{"compound": "Cd₄MnSe₂Te₃", "space_group": "Imm2, #44", "method": "r²SCAN", "remark": "not the ground state", "lowest optical phonon at the zone centre (negative if imaginary) [cm⁻¹]": 29.56}
{"compound": "K₂SCl₆", "space_group": "Fm-3m, #225", "method": "PBEsol", "bulk modulus [GPa]": 16}